With r2SCAN, we obtain for 6H-ZnS (space group P63mc) (+1% biaxial strain in the (10-10) plane) a calculated smallest direct gap of 2.622 eV. Measurements on unstrained ZnS (6H, P63mc) find a band gap of 3.84 eV. With LAK, we obtain for NaCdF3 (space group No. 161) ([11-20] axis strained uniaxially by +2%) a calculated smallest direct gap of 4.088 eV. Calculations on CsRbPb2Br6 (space group No. 123) (shear strain of +1.2% between the [110] and [001] directions) with DD-RSH-CAM (remark: doubtful: the k-points may have missed a band edge, or a crossing of bands) yield a calculated smallest direct gap of 2.933 eV. Calculations on Li3AgLu4Te8 (space group No. 164) with r²SCANh yield a calculated smallest direct gap of 1.714 eV and a median energy of the optical transitions of 5.116 eV. With rVV10, we obtain for C6H2Cl2O4 (space group No. 14) (biaxial ε∥ = +1%, (001) plane) (remark: doubtful: the cell isn't fully relaxed) a calculated smallest direct gap of 0.947 eV. With GW (G0W0@HSE06), we obtain for RbPbBi (space group No. 186) (biaxial ε∥ = +3%, (11-20) plane) a calculated smallest direct gap of 0.604 eV. With HSE06, we obtain for RbNbS3 (space group Amm2) a calculated smallest direct gap of 1.772 eV. Calculations on CuAu-ordered Ga2PAs (biaxial ε∥ = +1%, (001) plane) with GW (G0W0@PBE) yield a calculated smallest direct gap of 1.502 eV. Measurements on GaP0.5As0.5 (alloy, F-43m) find a smallest direct gap of 2.04 eV (polycrystal, 1e+17 carriers per cm³, 300 K, electroreflectance).